Relaxed structures from a DFT study of the etch step (*O)2(*SiCl)SiCl → the surface without it + SiCl2(g) (SiCl2 leaving, with its neighbour's Cl; O inserted in two of its back bonds) on Si(100)-(2×1), with one Cl on each dimer atom

They can include metastable forms, forms that only their symmetry keeps from distorting, and reference structures, such as a clean host or a free molecule. Many lattices were held, and may come from another functional. Learned potentials proposed many of the starting structures, and made any amorphous part.

A slab (8 Cl, 16 H, 2 O and 56 Si atoms), relaxed in r2SCAN+rVV10 with the first 32 atoms held:
82
Lattice="10.8715 0 0 0 10.8715 0 0 0 25" pbc="T T F"
H 0.805 0.805 6.004
H 6.24 0.804 6
H 1.913 1.913 6.004
H 7.35 1.914 6
H 3.523 3.523 6.004
H 8.958 3.522 6
H 4.63 4.63 6.004
H 10.068 4.632 6
H 0.804 6.24 6
H 6.241 6.241 6.004
H 1.914 7.35 6
H 7.348 7.348 6.004
H 3.522 8.958 6
H 8.959 8.959 6.004
H 4.632 10.068 6
H 10.066 10.066 6.004
Si 0 0 6.927
Si 5.436 0 6.927
Si 2.718 2.718 6.927
Si 8.154 2.718 6.927
Si 0 5.436 6.927
Si 5.436 5.436 6.927
Si 2.718 8.154 6.927
Si 8.154 8.154 6.927
Si 4.077 1.359 8.286
Si 9.513 1.359 8.286
Si 1.359 4.077 8.286
Si 6.795 4.077 8.286
Si 4.077 6.795 8.286
Si 9.513 6.795 8.286
Si 1.359 9.513 8.286
Si 6.795 9.513 8.286
Si 8.129 0.025 9.641
Si 5.446 2.707 9.639
Si 10.852 2.735 9.642
Si 8.167 5.416 9.646
Si 2.698 5.455 9.638
Si 0.036 8.117 9.635
Si 5.419 8.174 9.641
Si 2.736 10.86 9.646
Si 1.362 1.373 10.941
Si 4.068 4.083 10.93
Si 6.784 6.792 10.938
Si 9.524 9.501 10.889
Si 6.781 1.374 11.063
Si 9.504 4.064 11.066
Si 1.373 6.781 11.08
Si 4.091 9.525 11.063
Si 8.175 8.155 12.224
Si 10.867 10.852 12.223
Si 2.72 2.745 12.275
Si 5.41 5.434 12.269
Si 5.432 0.026 12.47
Si 8.128 2.723 12.471
Si 10.87 5.409 12.458
Si 2.744 8.16 12.451
Si 9.491 1.206 13.675
Si 3.998 1.436 13.745
Si 1.237 3.847 13.735
Si 6.716 4.157 13.741
Si 9.463 6.84 13.69
Si 4.301 6.916 13.723
Si 6.944 9.528 13.674
Si 1.312 9.563 13.686
Si 2.185 0.479 14.927
Si 0.356 2.048 14.891
Si 7.671 5.967 14.927
Si 6.097 7.79 14.887
Si 10.421 8.604 14.895
Si 8.716 10.302 14.939
Si 5.052 3.104 15.037
O 1.946 4.431 15.101
O 3.691 6.204 15.075
Si 3.42 4.734 15.688
Cl 5.885 2.279 16.729
Cl 10.755 2.641 16.801
Cl 0.1 8.06 16.8
Cl 5.486 8.26 16.792
Cl 2.672 0.028 16.873
Cl 8.118 5.48 16.873
Cl 8.317 10.691 16.914
Cl 3.35 4.832 17.704

A slab (8 Cl, 16 H, 2 O and 56 Si atoms), relaxed in r2SCAN+rVV10 with the first 32 atoms held:
82
Lattice="10.8715 0 0 0 10.8715 0 0 0 25" pbc="T T F"
H 0.805 0.805 6.004
H 6.24 0.804 6
H 1.913 1.913 6.004
H 7.35 1.914 6
H 3.523 3.523 6.004
H 8.958 3.522 6
H 4.63 4.63 6.004
H 10.068 4.632 6
H 0.804 6.24 6
H 6.241 6.241 6.004
H 1.914 7.35 6
H 7.348 7.348 6.004
H 3.522 8.958 6
H 8.959 8.959 6.004
H 4.632 10.068 6
H 10.066 10.066 6.004
Si 0 0 6.927
Si 5.436 0 6.927
Si 2.718 2.718 6.927
Si 8.154 2.718 6.927
Si 0 5.436 6.927
Si 5.436 5.436 6.927
Si 2.718 8.154 6.927
Si 8.154 8.154 6.927
Si 4.077 1.359 8.286
Si 9.513 1.359 8.286
Si 1.359 4.077 8.286
Si 6.795 4.077 8.286
Si 4.077 6.795 8.286
Si 9.513 6.795 8.286
Si 1.359 9.513 8.286
Si 6.795 9.513 8.286
Si 8.129 0.024 9.641
Si 5.446 2.706 9.639
Si 10.853 2.735 9.642
Si 8.17 5.415 9.646
Si 2.698 5.455 9.638
Si 0.036 8.116 9.636
Si 5.419 8.174 9.64
Si 2.735 10.863 9.644
Si 1.362 1.373 10.944
Si 4.067 4.082 10.929
Si 6.786 6.792 10.935
Si 9.523 9.499 10.89
Si 6.781 1.373 11.064
Si 9.509 4.064 11.071
Si 1.373 6.78 11.081
Si 4.091 9.529 11.058
Si 8.174 8.153 12.224
Si 10.866 10.85 12.224
Si 2.719 2.746 12.279
Si 5.413 5.432 12.263
Si 2.746 8.165 12.443
Si 5.431 0.025 12.472
Si 8.13 2.719 12.47
Si 0.005 5.408 12.467
Si 9.484 1.196 13.676
Si 4 1.437 13.747
Si 1.236 3.838 13.748
Si 6.72 4.156 13.736
Si 9.463 6.84 13.691
Si 4.296 6.913 13.709
Si 6.936 9.517 13.677
Si 1.314 9.562 13.686
Si 2.186 0.478 14.928
Si 0.347 2.035 14.894
Si 7.672 5.963 14.926
Si 6.088 7.777 14.889
Si 10.422 8.604 14.895
Si 8.708 10.294 14.94
Si 5.06 3.105 15.036
O 3.641 6.191 15.031
O 1.946 4.376 15.135
Si 3.424 4.73 15.684
Cl 5.891 2.281 16.73
Cl 10.738 2.617 16.805
Cl 0.101 8.061 16.8
Cl 5.474 8.232 16.798
Cl 2.679 0.025 16.871
Cl 8.123 5.469 16.87
Cl 8.304 10.672 16.916
Cl 3.391 4.865 17.7

A slab (8 Cl, 16 H, 2 O and 56 Si atoms), relaxed in r2SCAN+rVV10 with the first 32 atoms held:
82
Lattice="10.8715 0 0 0 10.8715 0 0 0 25" pbc="T T F"
H 0.805 0.805 6.004
H 6.24 0.804 6
H 1.913 1.913 6.004
H 7.35 1.914 6
H 3.523 3.523 6.004
H 8.958 3.522 6
H 4.63 4.63 6.004
H 10.068 4.632 6
H 0.804 6.24 6
H 6.241 6.241 6.004
H 1.914 7.35 6
H 7.348 7.348 6.004
H 3.522 8.958 6
H 8.959 8.959 6.004
H 4.632 10.068 6
H 10.066 10.066 6.004
Si 0 0 6.927
Si 5.436 0 6.927
Si 2.718 2.718 6.927
Si 8.154 2.718 6.927
Si 0 5.436 6.927
Si 5.436 5.436 6.927
Si 2.718 8.154 6.927
Si 8.154 8.154 6.927
Si 4.077 1.359 8.286
Si 9.513 1.359 8.286
Si 1.359 4.077 8.286
Si 6.795 4.077 8.286
Si 4.077 6.795 8.286
Si 9.513 6.795 8.286
Si 1.359 9.513 8.286
Si 6.795 9.513 8.286
Si 2.718 0.021 9.648
Si 8.124 0.023 9.628
Si 5.446 2.698 9.627
Si 8.209 5.392 9.649
Si 0.021 8.121 9.624
Si 5.413 8.164 9.628
Si 0.001 2.745 9.668
Si 2.684 5.459 9.658
Si 4.073 4.055 10.931
Si 6.817 6.783 10.895
Si 9.512 9.51 10.878
Si 1.389 1.408 11.017
Si 6.778 1.365 11.046
Si 4.057 9.52 11.009
Si 9.577 4.091 11.124
Si 1.312 6.784 11.086
Si 10.825 0.006 12.209
Si 5.409 5.458 12.208
Si 8.168 8.141 12.197
Si 8.161 2.703 12.415
Si 2.739 2.829 12.411
Si 2.665 8.215 12.385
Si 5.428 10.828 12.398
Si 0.076 5.404 12.608
Si 3.935 6.662 13.588
Si 6.783 9.352 13.633
Si 9.506 1.251 13.683
Si 6.779 4.155 13.678
Si 9.404 6.844 13.714
Si 1.216 9.57 13.674
Si 3.999 1.255 13.757
Si 1.708 4.22 14.058
O 2.83 5.553 14.066
Si 5.047 3.048 14.712
Si 2.06 0.481 14.927
Si 0.399 2.268 14.864
Si 7.558 5.988 14.945
Si 5.749 7.613 14.874
Si 10.287 8.658 14.911
Si 8.541 10.335 14.877
O 2.189 3.902 15.696
Si 3.644 3.921 16.39
Cl 5.465 8.533 16.704
Cl 8.007 0.049 16.779
Cl 10.595 2.504 16.814
Cl 10.765 8.131 16.845
Cl 2.488 10.639 16.811
Cl 8.024 5.45 16.877
Cl 4.115 5.742 17.139
Cl 3.766 2.638 17.956

A slab (8 Cl, 16 H, 2 O and 56 Si atoms), relaxed in r2SCAN+rVV10 with the first 32 atoms held:
82
Lattice="10.8715 0 0 0 10.8715 0 0 0 25" pbc="T T F"
H 0.805 0.805 6.004
H 6.24 0.804 6
H 1.913 1.913 6.004
H 7.35 1.914 6
H 3.523 3.523 6.004
H 8.958 3.522 6
H 4.63 4.63 6.004
H 10.068 4.632 6
H 0.804 6.24 6
H 6.241 6.241 6.004
H 1.914 7.35 6
H 7.348 7.348 6.004
H 3.522 8.958 6
H 8.959 8.959 6.004
H 4.632 10.068 6
H 10.066 10.066 6.004
Si 0 0 6.927
Si 5.436 0 6.927
Si 2.718 2.718 6.927
Si 8.154 2.718 6.927
Si 0 5.436 6.927
Si 5.436 5.436 6.927
Si 2.718 8.154 6.927
Si 8.154 8.154 6.927
Si 4.077 1.359 8.286
Si 9.513 1.359 8.286
Si 1.359 4.077 8.286
Si 6.795 4.077 8.286
Si 4.077 6.795 8.286
Si 9.513 6.795 8.286
Si 1.359 9.513 8.286
Si 6.795 9.513 8.286
Si 8.124 0.027 9.637
Si 5.476 2.677 9.637
Si 10.867 2.734 9.645
Si 8.177 5.405 9.649
Si 2.699 5.453 9.638
Si 0.005 8.155 9.623
Si 5.415 8.163 9.639
Si 2.723 0.001 9.658
Si 4.092 4.053 10.896
Si 6.773 6.765 10.932
Si 9.501 9.53 10.918
Si 1.372 1.4 10.988
Si 1.347 6.827 11.023
Si 4.073 9.513 11.049
Si 6.804 1.346 11.099
Si 9.543 4.071 11.07
Si 8.125 8.157 12.209
Si 10.847 0.018 12.258
Si 2.777 2.763 12.318
Si 5.423 5.374 12.267
Si 0.012 5.485 12.431
Si 2.707 8.16 12.43
Si 8.195 2.715 12.472
Si 5.404 10.845 12.47
Si 6.734 4.069 13.739
Si 1.697 4.374 13.673
Si 3.95 6.564 13.665
Si 9.41 6.862 13.668
Si 6.763 9.34 13.705
Si 1.262 9.555 13.69
Si 9.565 1.274 13.785
Si 4.03 1.408 13.781
O 2.807 5.473 14.248
O 1.027 3.563 14.939
Si 7.653 5.886 14.901
Si 5.806 7.493 14.943
Si 10.333 8.63 14.906
Si 8.572 10.291 14.927
Si 2.243 0.397 14.964
Si 5.616 2.523 15.12
Si 0.469 2.035 15.213
Si 4.505 3.636 16.696
Cl 8.427 5.365 16.745
Cl 10.862 8.114 16.83
Cl 2.852 10.478 16.771
Cl 5.453 8.155 16.864
Cl 8.03 10.667 16.88
Cl 10.625 2.025 17.13
Cl 2.912 2.87 17.674
Cl 5.309 4.989 17.958

A slab (8 Cl, 16 H, 2 O and 56 Si atoms, net moment 2 μB), relaxed in r2SCAN+rVV10 with the first 32 atoms held:
82
Lattice="10.8715 0 0 0 10.8715 0 0 0 25" pbc="T T F"
H 0.805 0.805 6.004
H 6.24 0.804 6
H 1.913 1.913 6.004
H 7.35 1.914 6
H 3.523 3.523 6.004
H 8.958 3.522 6
H 4.63 4.63 6.004
H 10.068 4.632 6
H 0.804 6.24 6
H 6.241 6.241 6.004
H 1.914 7.35 6
H 7.348 7.348 6.004
H 3.522 8.958 6
H 8.959 8.959 6.004
H 4.632 10.068 6
H 10.066 10.066 6.004
Si 0 0 6.927
Si 5.436 0 6.927
Si 2.718 2.718 6.927
Si 8.154 2.718 6.927
Si 0 5.436 6.927
Si 5.436 5.436 6.927
Si 2.718 8.154 6.927
Si 8.154 8.154 6.927
Si 4.077 1.359 8.286
Si 9.513 1.359 8.286
Si 1.359 4.077 8.286
Si 6.795 4.077 8.286
Si 4.077 6.795 8.286
Si 9.513 6.795 8.286
Si 1.359 9.513 8.286
Si 6.795 9.513 8.286
Si 8.134 0.021 9.633
Si 5.448 2.705 9.635
Si 10.854 2.731 9.635
Si 2.704 5.449 9.632
Si 8.169 5.412 9.635
Si 0.045 8.108 9.624
Si 5.423 8.171 9.635
Si 2.743 10.854 9.634
Si 1.366 1.368 10.938
Si 4.066 4.088 10.948
Si 6.784 6.789 10.941
Si 9.531 9.494 10.883
Si 6.783 1.371 11.061
Si 9.502 4.062 11.062
Si 1.379 6.774 11.083
Si 4.092 9.521 11.064
Si 8.193 8.144 12.205
Si 0.012 10.833 12.204
Si 2.73 2.716 12.264
Si 5.432 5.427 12.267
Si 10.87 5.396 12.45
Si 2.757 8.151 12.449
Si 5.44 0.023 12.466
Si 8.128 2.722 12.466
Si 9.504 1.199 13.639
Si 6.964 9.527 13.642
Si 4.009 1.427 13.745
Si 1.238 3.83 13.712
Si 6.726 4.156 13.747
Si 9.472 6.834 13.68
Si 4.318 6.915 13.721
Si 1.323 9.553 13.677
Si 2.21 0.454 14.924
Si 0.379 2.007 14.901
Si 7.695 5.959 14.929
Si 6.137 7.788 14.903
Si 10.449 8.582 14.889
Si 8.756 10.28 14.942
Si 5.057 3.102 15.029
O 1.948 4.434 15.069
O 3.714 6.204 15.078
Si 3.421 4.728 15.674
Cl 5.887 2.283 16.729
Cl 10.765 2.606 16.805
Cl 0.133 8.033 16.793
Cl 5.531 8.273 16.805
Cl 8.17 5.469 16.871
Cl 8.334 10.694 16.905
Cl 2.698 10.869 16.87
Cl 3.315 4.815 17.69

A slab (8 Cl, 16 H, 2 O and 56 Si atoms, net moment 2 μB), relaxed in r2SCAN+rVV10 with the first 32 atoms held:
82
Lattice="10.8715 0 0 0 10.8715 0 0 0 25" pbc="T T F"
H 0.805 0.805 6.004
H 6.24 0.804 6
H 1.913 1.913 6.004
H 7.35 1.914 6
H 3.523 3.523 6.004
H 8.958 3.522 6
H 4.63 4.63 6.004
H 10.068 4.632 6
H 0.804 6.24 6
H 6.241 6.241 6.004
H 1.914 7.35 6
H 7.348 7.348 6.004
H 3.522 8.958 6
H 8.959 8.959 6.004
H 4.632 10.068 6
H 10.066 10.066 6.004
Si 0 0 6.927
Si 5.436 0 6.927
Si 2.718 2.718 6.927
Si 8.154 2.718 6.927
Si 0 5.436 6.927
Si 5.436 5.436 6.927
Si 2.718 8.154 6.927
Si 8.154 8.154 6.927
Si 4.077 1.359 8.286
Si 9.513 1.359 8.286
Si 1.359 4.077 8.286
Si 6.795 4.077 8.286
Si 4.077 6.795 8.286
Si 9.513 6.795 8.286
Si 1.359 9.513 8.286
Si 6.795 9.513 8.286
Si 2.713 0.028 9.64
Si 8.125 0.022 9.636
Si 5.459 2.689 9.636
Si 8.207 5.396 9.648
Si 0.02 8.119 9.63
Si 5.416 8.171 9.627
Si 10.853 2.746 9.658
Si 2.695 5.445 9.652
Si 4.085 4.055 10.929
Si 6.818 6.785 10.886
Si 9.507 9.503 10.891
Si 1.364 1.414 10.986
Si 4.07 9.55 11
Si 6.789 1.355 11.076
Si 9.544 4.07 11.132
Si 1.335 6.777 11.075
Si 10.837 0.001 12.208
Si 5.462 5.434 12.204
Si 8.16 8.132 12.209
Si 2.756 2.748 12.361
Si 2.696 8.225 12.355
Si 5.419 10.84 12.438
Si 8.129 2.717 12.484
Si 0.032 5.417 12.581
Si 4.045 6.733 13.539
Si 9.491 1.207 13.689
Si 6.677 4.12 13.745
Si 9.393 6.833 13.73
Si 6.781 9.345 13.655
Si 1.228 9.54 13.654
Si 4.016 1.334 13.766
Si 1.85 4.384 13.816
O 2.914 5.634 14.012
Si 2.199 0.35 14.934
Si 7.574 5.924 14.944
Si 5.816 7.582 14.911
Si 10.312 8.631 14.911
Si 8.553 10.287 14.894
Si 0.402 1.944 15.011
Si 5.148 2.909 15.054
O 1.97 3.86 15.414
Si 3.383 3.869 16.294
Cl 2.746 10.412 16.746
Cl 10.822 8.116 16.839
Cl 5.573 8.337 16.813
Cl 8.036 10.847 16.806
Cl 10.588 2.396 16.889
Cl 8.047 5.424 16.886
Cl 3.718 5.725 17.057
Cl 3.082 2.671 17.906

A slab (8 Cl, 16 H, 2 O and 56 Si atoms, net moment 2 μB), relaxed in r2SCAN+rVV10 with the first 32 atoms held:
82
Lattice="10.8715 0 0 0 10.8715 0 0 0 25" pbc="T T F"
H 0.805 0.805 6.004
H 6.24 0.804 6
H 1.913 1.913 6.004
H 7.35 1.914 6
H 3.523 3.523 6.004
H 8.958 3.522 6
H 4.63 4.63 6.004
H 10.068 4.632 6
H 0.804 6.24 6
H 6.241 6.241 6.004
H 1.914 7.35 6
H 7.348 7.348 6.004
H 3.522 8.958 6
H 8.959 8.959 6.004
H 4.632 10.068 6
H 10.066 10.066 6.004
Si 0 0 6.927
Si 5.436 0 6.927
Si 2.718 2.718 6.927
Si 8.154 2.718 6.927
Si 0 5.436 6.927
Si 5.436 5.436 6.927
Si 2.718 8.154 6.927
Si 8.154 8.154 6.927
Si 4.077 1.359 8.286
Si 9.513 1.359 8.286
Si 1.359 4.077 8.286
Si 6.795 4.077 8.286
Si 4.077 6.795 8.286
Si 9.513 6.795 8.286
Si 1.359 9.513 8.286
Si 6.795 9.513 8.286
Si 8.134 0.02 9.644
Si 5.478 2.677 9.634
Si 10.863 2.736 9.643
Si 8.18 5.405 9.648
Si 2.693 5.458 9.639
Si 0.001 8.158 9.628
Si 5.416 8.163 9.637
Si 2.723 10.87 9.654
Si 4.093 4.056 10.887
Si 6.787 6.775 10.928
Si 9.505 9.526 10.945
Si 1.364 1.392 10.975
Si 1.337 6.829 11.029
Si 4.071 9.508 11.043
Si 6.813 1.348 11.092
Si 9.545 4.076 11.075
Si 5.426 5.388 12.243
Si 8.131 8.144 12.241
Si 10.861 0.02 12.281
Si 2.763 2.76 12.287
Si 0.005 5.489 12.449
Si 2.7 8.164 12.429
Si 5.422 10.834 12.445
Si 8.207 2.708 12.473
Si 3.953 6.57 13.646
Si 4.019 1.379 13.717
Si 6.754 4.095 13.708
Si 1.706 4.369 13.66
Si 9.408 6.852 13.728
Si 6.761 9.347 13.715
Si 1.269 9.548 13.723
Si 9.583 1.287 13.805
O 2.827 5.461 14.205
O 1.058 3.568 14.941
Si 7.601 5.902 14.931
Si 5.779 7.508 14.941
Si 10.323 8.645 14.939
Si 8.565 10.318 14.932
Si 2.266 0.409 14.961
Si 5.354 2.761 15.003
Si 0.509 2.042 15.227
Cl 2.937 10.654 16.812
Cl 8.089 5.355 16.858
Cl 5.434 8.091 16.883
Cl 10.843 8.151 16.871
Cl 7.984 10.788 16.852
Si 4.51 3.13 17.146
Cl 10.82 2.025 17.189
Cl 3.83 5.043 17.447
Cl 5.908 2.714 18.586

A slab (8 Cl, 16 H, 2 O and 56 Si atoms, net moment 2 μB), relaxed in r2SCAN+rVV10 with the first 32 atoms held:
82
Lattice="10.8715 0 0 0 10.8715 0 0 0 25" pbc="T T F"
H 0.805 0.805 6.004
H 6.24 0.804 6
H 1.913 1.913 6.004
H 7.35 1.914 6
H 3.523 3.523 6.004
H 8.958 3.522 6
H 4.63 4.63 6.004
H 10.068 4.632 6
H 0.804 6.24 6
H 6.241 6.241 6.004
H 1.914 7.35 6
H 7.348 7.348 6.004
H 3.522 8.958 6
H 8.959 8.959 6.004
H 4.632 10.068 6
H 10.066 10.066 6.004
Si 0 0 6.927
Si 5.436 0 6.927
Si 2.718 2.718 6.927
Si 8.154 2.718 6.927
Si 0 5.436 6.927
Si 5.436 5.436 6.927
Si 2.718 8.154 6.927
Si 8.154 8.154 6.927
Si 4.077 1.359 8.286
Si 9.513 1.359 8.286
Si 1.359 4.077 8.286
Si 6.795 4.077 8.286
Si 4.077 6.795 8.286
Si 9.513 6.795 8.286
Si 1.359 9.513 8.286
Si 6.795 9.513 8.286
Si 8.132 0.02 9.643
Si 5.478 2.674 9.633
Si 10.864 2.735 9.645
Si 8.18 5.406 9.646
Si 2.693 5.458 9.637
Si 5.413 8.167 9.636
Si 10.869 8.161 9.627
Si 2.722 -0.001 9.656
Si 4.091 4.053 10.881
Si 6.783 6.777 10.922
Si 9.5 9.527 10.947
Si 1.363 1.39 10.981
Si 1.338 6.835 11.022
Si 4.069 9.51 11.048
Si 6.808 1.342 11.094
Si 9.543 4.075 11.071
Si 5.427 5.384 12.23
Si 8.118 8.148 12.241
Si 10.858 0.016 12.286
Si 2.764 2.764 12.29
Si 0.006 5.495 12.434
Si 2.697 8.164 12.432
Si 8.203 2.703 12.466
Si 5.416 10.833 12.46
Si 3.95 6.557 13.633
Si 4.009 1.381 13.733
Si 6.746 4.087 13.695
Si 1.696 4.372 13.651
Si 9.409 6.855 13.71
Si 6.745 9.335 13.734
Si 1.269 9.549 13.733
Si 9.565 1.276 13.803
O 2.824 5.453 14.207
O 1.004 3.575 14.909
Si 7.618 5.888 14.909
Si 5.77 7.468 14.943
Si 10.32 8.641 14.939
Si 8.553 10.305 14.937
Si 2.249 0.424 14.973
Si 5.377 2.762 15.012
Si 0.478 2.047 15.219
Cl 8.202 5.363 16.822
Cl 2.941 10.739 16.835
Cl 5.342 7.912 16.908
Cl 10.844 8.147 16.869
Cl 7.957 10.752 16.86
Cl 10.763 2.036 17.173
Si 4.998 3.547 17.184
Cl 3.049 4.118 17.479
Cl 5.471 2.141 18.599

A slab (8 Cl, 16 H, 2 O and 56 Si atoms, net moment 2 μB), relaxed in r2SCAN+rVV10 with the first 32 atoms held:
82
Lattice="10.8715 0 0 0 10.8715 0 0 0 25" pbc="T T F"
H 0.805 0.805 6.004
H 6.24 0.804 6
H 1.913 1.913 6.004
H 7.35 1.914 6
H 3.523 3.523 6.004
H 8.958 3.522 6
H 4.63 4.63 6.004
H 10.068 4.632 6
H 0.804 6.24 6
H 6.241 6.241 6.004
H 1.914 7.35 6
H 7.348 7.348 6.004
H 3.522 8.958 6
H 8.959 8.959 6.004
H 4.632 10.068 6
H 10.066 10.066 6.004
Si 0 0 6.927
Si 5.436 0 6.927
Si 2.718 2.718 6.927
Si 8.154 2.718 6.927
Si 0 5.436 6.927
Si 5.436 5.436 6.927
Si 2.718 8.154 6.927
Si 8.154 8.154 6.927
Si 4.077 1.359 8.286
Si 9.513 1.359 8.286
Si 1.359 4.077 8.286
Si 6.795 4.077 8.286
Si 4.077 6.795 8.286
Si 9.513 6.795 8.286
Si 1.359 9.513 8.286
Si 6.795 9.513 8.286
Si 8.134 0.019 9.644
Si 5.476 2.68 9.636
Si 10.866 2.732 9.643
Si 8.177 5.405 9.645
Si 2.695 5.457 9.638
Si 0.004 8.156 9.628
Si 5.414 8.165 9.636
Si 2.724 10.867 9.653
Si 4.089 4.058 10.892
Si 6.78 6.773 10.924
Si 9.509 9.526 10.943
Si 1.361 1.38 10.975
Si 1.344 6.83 11.03
Si 4.065 9.503 11.046
Si 6.809 1.345 11.09
Si 9.543 4.075 11.064
Si 5.41 5.404 12.25
Si 8.134 8.138 12.228
Si 10.864 0.009 12.292
Si 2.76 2.749 12.283
Si 0.007 5.484 12.433
Si 2.696 8.166 12.445
Si 5.415 10.834 12.446
Si 8.207 2.705 12.462
Si 1.691 4.347 13.643
Si 4.01 1.374 13.724
Si 6.748 4.09 13.682
Si 3.932 6.574 13.68
Si 9.419 6.849 13.71
Si 6.768 9.352 13.698
Si 9.577 1.29 13.798
Si 1.269 9.54 13.751
O 2.817 5.432 14.173
O 1.029 3.57 14.93
Si 7.632 5.874 14.905
Si 5.83 7.485 14.892
Si 10.298 8.648 14.938
Si 8.556 10.326 14.918
Si 2.256 0.417 14.972
Si 5.375 2.759 14.978
Si 0.492 2.043 15.227
Cl 8.131 5.33 16.829
Cl 2.946 10.716 16.832
Cl 7.972 10.772 16.844
Cl 5.547 8.068 16.898
Cl 10.691 8.179 16.908
Si 3.078 6.99 16.953
Cl 10.791 2.025 17.184
Cl 3.817 5.04 17.296
Cl 2.745 7.62 18.908

A slab (6 Cl, 16 H, 2 O and 55 Si atoms), relaxed in r2SCAN+rVV10 with the first 32 atoms held:
79
Lattice="10.8715 0 0 0 10.8715 0 0 0 25" pbc="T T F"
H 0.805 0.805 6.004
H 6.24 0.804 6
H 1.913 1.913 6.004
H 7.35 1.914 6
H 3.523 3.523 6.004
H 8.958 3.522 6
H 4.63 4.63 6.004
H 10.068 4.632 6
H 0.804 6.24 6
H 6.241 6.241 6.004
H 7.348 7.348 6.004
H 1.914 7.35 6
H 3.522 8.958 6
H 8.959 8.959 6.004
H 4.632 10.068 6
H 10.066 10.066 6.004
Si 0 0 6.927
Si 5.436 0 6.927
Si 2.718 2.718 6.927
Si 8.154 2.718 6.927
Si 0 5.436 6.927
Si 5.436 5.436 6.927
Si 2.718 8.154 6.927
Si 8.154 8.154 6.927
Si 4.077 1.359 8.286
Si 9.513 1.359 8.286
Si 1.359 4.077 8.286
Si 6.795 4.077 8.286
Si 4.077 6.795 8.286
Si 9.513 6.795 8.286
Si 1.359 9.513 8.286
Si 6.795 9.513 8.286
Si 8.136 0.017 9.638
Si 5.477 2.675 9.631
Si 8.181 5.403 9.648
Si 2.69 5.461 9.633
Si 5.413 8.164 9.643
Si 10.869 8.161 9.623
Si 2.725 0 9.658
Si 10.867 2.737 9.654
Si 4.088 4.057 10.878
Si 6.79 6.774 10.932
Si 9.503 9.526 10.943
Si 1.37 1.388 10.991
Si 1.334 6.836 11.02
Si 6.814 1.341 11.08
Si 9.536 4.073 11.082
Si 4.072 9.515 11.053
Si 5.41 5.386 12.235
Si 8.128 8.148 12.243
Si 10.857 0.015 12.284
Si 2.77 2.779 12.301
Si 10.868 5.504 12.435
Si 2.685 8.174 12.426
Si 8.184 2.7 12.468
Si 5.429 10.848 12.45
Si 3.943 6.58 13.626
Si 6.683 4.023 13.717
Si 1.685 4.385 13.65
Si 9.401 6.852 13.727
Si 6.752 9.343 13.722
Si 1.271 9.561 13.736
Si 9.571 1.286 13.796
Si 4.096 1.436 13.755
O 2.819 5.467 14.204
Si 2.291 0.449 14.932
O 1.014 3.591 14.922
Si 7.586 5.859 14.884
Si 5.773 7.48 14.925
Si 10.319 8.648 14.944
Si 8.556 10.318 14.929
Si 4.888 3.247 15.045
Si 0.501 2.051 15.205
Cl 8.111 5.335 16.812
Cl 2.943 10.738 16.804
Cl 7.941 10.796 16.841
Cl 5.36 7.953 16.884
Cl 10.827 8.165 16.881
Cl 10.809 2.011 17.165

A slab (6 Cl, 16 H, 2 O and 55 Si atoms), relaxed in r2SCAN+rVV10 with the first 32 atoms held:
79
Lattice="10.8715 0 0 0 10.8715 0 0 0 25" pbc="T T F"
H 0.805 0.805 6.004
H 6.24 0.804 6
H 1.913 1.913 6.004
H 7.35 1.914 6
H 3.523 3.523 6.004
H 8.958 3.522 6
H 4.63 4.63 6.004
H 10.068 4.632 6
H 0.804 6.24 6
H 6.241 6.241 6.004
H 1.914 7.35 6
H 7.348 7.348 6.004
H 3.522 8.958 6
H 8.959 8.959 6.004
H 4.632 10.068 6
H 10.066 10.066 6.004
Si 0 0 6.927
Si 5.436 0 6.927
Si 2.718 2.718 6.927
Si 8.154 2.718 6.927
Si 0 5.436 6.927
Si 5.436 5.436 6.927
Si 2.718 8.154 6.927
Si 8.154 8.154 6.927
Si 4.077 1.359 8.286
Si 9.513 1.359 8.286
Si 1.359 4.077 8.286
Si 6.795 4.077 8.286
Si 4.077 6.795 8.286
Si 9.513 6.795 8.286
Si 1.359 9.513 8.286
Si 6.795 9.513 8.286
Si 8.139 0.014 9.64
Si 5.48 2.672 9.63
Si 2.687 5.463 9.626
Si 5.418 8.168 9.642
Si 10.869 8.16 9.626
Si 2.723 0.001 9.66
Si 10.863 2.732 9.65
Si 8.181 5.405 9.651
Si 4.082 4.058 10.856
Si 6.786 6.776 10.929
Si 1.363 1.39 10.987
Si 1.338 6.831 11.019
Si 9.504 9.522 10.951
Si 6.82 1.339 11.086
Si 9.542 4.072 11.085
Si 4.075 9.517 11.058
Si 5.414 5.374 12.212
Si 8.128 8.139 12.249
Si 10.861 0.011 12.292
Si 2.772 2.773 12.274
Si 0.015 5.487 12.44
Si 2.701 8.16 12.423
Si 8.195 2.689 12.482
Si 5.443 10.847 12.47
Si 3.958 6.558 13.618
Si 4.063 1.477 13.733
Si 6.649 4.035 13.696
Si 1.715 4.371 13.652
Si 9.406 6.827 13.715
Si 6.772 9.339 13.748
Si 1.288 9.546 13.723
Si 9.577 1.268 13.825
O 2.85 5.445 14.213
Si 2.31 0.422 14.937
O 1.057 3.568 14.925
Si 7.6 5.832 14.891
Si 5.785 7.461 14.92
Si 10.354 8.606 14.928
Si 8.597 10.273 14.966
Si 5.843 2.276 15.055
Si 0.524 2.036 15.21
Cl 8.12 5.308 16.817
Cl 0.023 8.087 16.847
Cl 2.976 10.71 16.8
Cl 5.354 7.893 16.887
Cl 8.097 10.607 16.934
Cl 10.842 2.009 17.175
